Simulation summary

Q: What does DFT-r2SCAN give for Pt2CuZn in P4/mmm?
A: The density of states within about 0.4 eV of the Fermi energy is 0.514 states/eV per atom.

Task: estimate the DFT-r2SCAN result for La2Rh3PdGa4 in C222.
Answer: density of states within about 0.4 eV of the Fermi energy 0.594 states/eV per atom

Task: estimate the DFT-PBEsol result for Ga at the Al position (Ga_{Al}) (3-fold site) in RhAl3 in P6_3/mmc (1 of 24 replaced).
Answer: density of states within about 0.4 eV of the Fermi energy 0.229 states/eV per atom

Task: estimate the DFT-HSE06 result for In at the Al position (In_{Al}) (14-fold site) in ScTiNi4Al2 in P4/mmm (1 of 8 replaced).
Answer: density of states within about 0.4 eV of the Fermi energy 0.436 states/eV per atom

Task: estimate the MS1 result for In at the Sn position (In_{Sn}) (site 2 of 4) in Sn4S7Te in Pm (In doping level: 25%) (remark: doubtful: the average over energy may be far from the value at the Fermi level itself, and can even change the other way).
Answer: density of states within about 0.4 eV of the Fermi energy 0.221 states/eV per atom

Task: estimate the DFT-HSE06 result for V2Co2Au in P4/mbm.
Answer: density of states within about 0.4 eV of the Fermi energy 0.585 states/eV per atom

Q: What does rMS-RPBEl give for Co at the Si position (Co_{Si}) in B20 nickel monosilicide in P2_13 (1 of 16 replaced)?
A: The density of states within about 0.4 eV of the Fermi energy is 0.342 states/eV per atom.

Q: What does DFT-PBEsol give for a neutral Sb monovacancy (V_{Sb}) in Sc6Sb2As3Te in C2/m (calculated in a cell of 36 atoms)?
A: The density of states within about 0.4 eV of the Fermi energy is 0.389 states/eV per atom.

Q: What does DFT (LDA) give for Ba2CuGe3 in Fmmm?
A: The density of states within about 0.4 eV of the Fermi energy is 0.390 states/eV per atom.

Q: What does optB88-vdW give for Zn at the Ge position (Zn_{Ge}) in La3Pt3Ge in P-1 (1 of 4 replaced)?
A: The density of states within about 0.4 eV of the Fermi energy is 0.737 states/eV per atom.

Q: What does DFT-PBEsol give for ZrAuCu in P-6m2?
A: The density of states within about 0.4 eV of the Fermi energy is 0.599 states/eV per atom.

Task: estimate the HISS result for Bi substituting for Ta (next to 4 Ta and 12 V) in HfTa3V8 in P3m1 (16.7% Bi).
Answer: density of states within about 0.4 eV of the Fermi energy 0.637 states/eV per atom